Computed values

We ran DD-RSH-CAM on a Cl interstitial defect (Cl_{i}) in alpha-CaF2 (remark: a lower state may be missing; the host's gap may be too wide; this method missed its lab check) and found that its transition level above valence band (+1/-1) is 5.58 eV and its transition level below conduction band (+1/-1) is 7.77 eV.
We ran DD-RSH-CAM on a P interstitial defect (P_{i}) in cristobalite-like GeSe2 [I-42d] (remark: a lower state may be missing; this method missed its lab check) and found that its transition level above valence band (+1/0) is 1.04 eV, its transition level below conduction band (+1/0) is 1.83 eV, its transition level above valence band (0/-1) is 1.34 eV and its transition level below conduction band (0/-1) is 1.54 eV.
When a Zn interstitial defect (Zn_{i}) in α-AlF3 is calculated with r²SCAN with HSE06 band edges (remark: a lower state may be missing; an unsure finite-size correction; the host's gap may be too narrow), the transition level above valence band (+2/+1) is 6.38 eV and the transition level below conduction band (+2/+1) is 4.13 eV.
When Y adsorbed on free-standing single-layer 2H-MoSe2 is calculated with hybrid DFT (HSE06) (remark: the same atoms are lower as another defect; such values missed their lab check), the transition level above valence band (+1/0) is 1.28 eV, the transition level below conduction band (+1/0) is 0.70 eV and the transition level relative to the vacuum level (+1/0) is -4.44 eV.
When Ge-for-Se substitution in suspended single-layer GeSe with puckered (phosphorene-like) structure is calculated with hybrid DFT (HSE06) (remark: the same atoms are lower as another defect; such values missed their lab check), the transition level above valence band (+1/0) is -0.01 eV, the transition level below conduction band (+1/0) is 1.92 eV, the transition level relative to the vacuum level (+1/0) is -5.13 eV, the transition level above valence band (0/-1) is 1.24 eV, the transition level below conduction band (0/-1) is 0.67 eV and the transition level relative to the vacuum level (0/-1) is -3.88 eV.
We ran r²SCAN+rVV10 on interstitial sulfur embedded within a suspended 2H-phase MoS2 monolayer subjected to 4% equibiaxial tension (remark: the same atoms are lower as another defect; such values missed their lab check) and found that its transition level above valence band (+1/0) is -0.04 eV, its transition level below conduction band (+1/0) is 0.92 eV and its transition level relative to the vacuum level (+1/0) is -5.94 eV.
When Si on Zn's site next to a vacancy of Zn in wurtzite ZnO [P63mc] (in its lowest form at each charge) is calculated with hybrid DFT (HSE06) (remark: not checked against measurements), the transition level above valence band (+1/0) is 0.57 eV, the pressure coefficient of the transition level's height above the valence band (+1/0) is -17 meV/GPa and the pressure coefficient of the transition level's depth below the conduction band (+1/0) is 33 meV/GPa.
When a defect pair of a missing O atom and a missing O atom (v_{O}–v_{O}) in monoclinic HfO2 [P2_1/c] (in its lowest form at each charge) is calculated with hybrid DFT (HSE06) (remark: the pair may not be bound; its two charges lie on unlike sites or axes; not checked against measurements), the transition level above valence band (+4/+3) is 3.16 eV.